compound, symmetry, case, theory, result
NaErS₂(0001) on a TlErS₂(0001) substrate, -, -, r²SCAN+rVV10, work of interfacial separation 0.875 J m-2; closest atomic contact across the interface 3.02 Å; interface dipole potential -1.56 eV
SiO₂(101) (P4₁2₁2) on a Si(111) substrate, -, -, r²SCAN+rVV10, work of interfacial separation 2.54 J m-2; closest atomic contact across the interface 1.65 Å; interface dipole potential 2.44 eV
Ti₄Al₂O, "P3̄m1, #164", "partner: Mg(0001), face: (0 0 1)", r²SCAN+rVV10, work of adhesion to Mg(0001) (r2SCAN+rVV10) 2.43 J m-2
Fm-3m CaS(100) on I4mm Pb2ZrTiO6(110) [perovskite (100)], -, -, r²SCAN+rVV10, work of interfacial separation 1.68 J m-2; closest atomic contact across the interface 2.45 Å; interface dipole potential 0.532 eV